Simulation summary

With r²SCAN, we obtain for a film of crystalline Nb3MoN4 on amorphous HfSiO4, interfacial oxygen 7 nm⁻² (remark: a learned potential made the glass; this method failed its lab check) an effective work function (EWF) of 6.084 eV.
Calculations on a film of crystalline AlNb on amorphous ZrO2, interfacial oxygen 7 nm⁻² with r²SCAN (remark: a learned potential made the glass; this method failed its lab check) yield an effective work function (EWF) of 3.702 eV.
With r²SCAN, we obtain for a film of crystalline Ta3WN4 on amorphous Al2O3, interfacial oxygen 4.5 nm⁻² (remark: a learned potential made the glass; this method failed its lab check) an effective work function (EWF) of 5.539 eV.
Calculations on a film of largely disordered NbPt on amorphous ZrO2, interfacial oxygen 4.5 nm⁻² with r²SCAN (remark: a learned potential made the glass; this method failed its lab check) yield an effective work function (EWF) of 4.218 eV.